{"formula": "reduced-density amorphous InGaZnO4 (ρ = 4.75 g cm⁻³)", "case": "O atom (bonded to 1 In and 2 Zn; 3.30 Å from the defect) at interstitial H (charge -1; as H on metal; nearest metals In at 1.9 Å, Zn at 1.9 Å, In at 2.3 Å, Ga at 3.1 Å and In at 3.3 Å)", "xc": "r2SCAN", "remark": "such values missed their lab check; a learned potential made the glass; usually not the lowest form at this charge; includes a lasting rearrangement of the glass", "NQCC C_Q for ¹⁷O [MHz]": 4.71, "quadrupolar asymmetry parameter η_Q": 0.89}
{"formula": "(Ge, Ti)-codoped t-Hf0.5Zr0.5O2 (P42/nmc) with dopants on 6.25% and 6.25% of cation sites, respectively", "case": "fully relaxed, single Hf14Zr14Ge2Ti2O64 SQS", "xc": "LDA", "remark": "not checked against measurements; the tetragonal cell is distorted, and is tetragonal only on average; the atoms moved further after the cell was relaxed, which leaves some stress", "short lattice constant of the pseudocubic cell [Å]": 4.989, "length of the middle pseudocubic axis [Å]": 4.999, "longest edge of the pseudocubic cell [Å]": 5.130}
{"formula": "CH3CHCH2(ads) on RhAl(110) with Al/Rh termination", "xc": "RPBE//rev-vdW-DF2", "remark": "the same calculation in rev-vdW-DF2 missed its lab check", "chemisorption or physisorption energy (negative if bound) [eV]": -0.20, "E_f (vs. CH4(g), H2(g)) [eV]": 2.83}
{"formula": "S in place of one Al atom 4.0 Å below the Al-terminated Al3Ti(110) surface", "xc": "rev-vdW-DF2", "remark": "this method missed its lab check on pure metals", "substitution energy ΔE_sub (S reservoir: H2S gas minus H2, Al reservoir: solid Al) [eV]": -0.66}